Computed values

| Formula | System | Method | B-N Wiberg bond order (bond to the leaving group) | Intrinsic atomic orbital charge on the central B [e] | Intrinsic atomic orbital charge on the leaving N [e] |
|---|---|---|---|---|---|
| second transition state in the aqueous cleavage of the B-N bond of B(NH2)2-NHB(NH2)2 (a cluster model of boron nitride) by H3PO4 | 3 further explicit waters, etchant at 1 mol/L, associative path; at this point: H transfer | ωB97M-V/SMD//B3LYP-D4 | 0.80 | 0.80 | -0.82 |
| the third transition state in the aqueous cleavage of the B-N bond of B(NH2)2-NHB(NH2)2 (a cluster model of boron nitride) by water (helped by H3PO4) | 3 further explicit waters, etchant at 1 mol/L, associative path; at this point: H transfer | ωB97M-V/SMD//B3LYP-D4 | 0.80 | 0.79 | -0.80 |